DFT results

Ge vacancy near the SiO2/Ge(001) interface, d = 3.4 Å into Ge from interface 1, 4 bonded Ge neighbours | HISS (remark: one site in one model; one charge is only metastable; a nearby site is lower; a lower state of another sort isn't counted; not converged with the cell's size; the same calculation in HSE06 missed its lab check) | trap energy E_T − E_V for the +1/0 transition, referenced to the Ge valence band: -0.12 eV
H interstitial near the HfO2–Ge(001) interface, 0.2 Å into the Ge from interface 1, the upper (001) face of Ge against HfO2, bonded to 1 O at charge +1, bonded to 1 O at charge -1 | HISS (remark: one site in one model; one charge is only metastable; its rebonding leaves an atom further out short of a bond; the H stays a proton, with its electrons on the stack's own atoms; the same calculation in HSE06 missed its lab check) | trap energy E_T − E_V for the 0/-1 transition, referenced to the Ge valence band: -0.57 eV
H interstitial near the Al2O3–Ge(001) interface, 2.2 Å into the Ge from interface 2, the lower (001) face of Ge against Al2O3, bonded to 1 O at charge +1, bonded to 1 Ge at charge -1 | HSE06 (remark: one site in one model; one charge is only metastable; its depth differs with its charge; this method missed its lab check) | trap energy E_T − E_V for the +1/0 transition, referenced to the Ge valence band: 1.68 eV | E_CBM(Ge) − ε(+1/0): -1.01 eV | Fermi level above the amorphous Al2O3 VBM at which charge states +1 and 0 have equal formation energy: 3.93 eV | conduction band minimum of amorphous Al2O3 minus the (+1/0) charge transition level: 1.50 eV | trap energy E_T − E_V for the +1/-1 transition, referenced to the Ge valence band: 0.97 eV | E_CBM(Ge) − ε(+1/-1): -0.30 eV
near-interfacial V_O (H added) in GeO2/Ge(001), 0.4 Å from interface 1 on the amorphous GeO2 side | TASK (remark: one site in one model; the passivant doesn't stay bonded at the defect; the same calculation in HSE06 missed its lab check) | trap energy E_T − E_V for the +1/-1 transition, referenced to the Ge valence band: 0.55 eV